When CaBa2S3 (P-3m1) is calculated with r2SCAN meta-GGA, the calculated VBM–CBM gap is 2.49 eV.